At the HSE06 on r²SCAN+rVV10 geometries level, a nonpolar o-phase (Pbcn) HfO2 (010) film with 5 layers of metal ions and vacuum on both sides (orientation given in the axes of a 4.9 × 5.7 × 5.2 Å cell, both faces clean) (remark: this method missed its lab check; the k-mesh can miss a band edge) shows an IP (bulk VBM, average of both sides) of 8.54 eV.

At the one-shot HSE06 on r²SCAN+rVV10 orbitals and geometries level, a free-standing (100) slab of monoclinic (P21/c) Hf0.5Zr0.5O2 with 6 cation layers (interleaved Hf and Zr planes, top and bottom surfaces each with 1 NH3 adsorbed per 27 Å² cell) (remark: not checked against measurements; sensitive to the arrangement of H; the k-mesh can miss a band edge) shows an ionization energy averaged over both surfaces of 6.24 eV, an E_ea averaged over the two sides of 1.06 eV and a calculated E_g (counting any surface states) of 5.18 eV.

At the r²SCAN+rVV10 level, a free-standing ZrO2 slab (parent phase: polar orthorhombic Pca21, orientation: (001), cation layers: 6) (polar along c, both faces bare and identified by their as-cleaved polarity) (remark: not checked against measurements; the film left that phase as it relaxed, and what it became depends on the search; the k-mesh can miss a band edge) shows a surface ionization energy at the positive end of the polarization of 7.46 eV, an ionisation energy at the polarisation's negative face of 7.46 eV, an electron affinity χ of the positively poled surface of 3.33 eV, an E_vac − E_CBM at the negative polar face of 3.33 eV and a calculated E_g (counting any surface states) of 4.14 eV.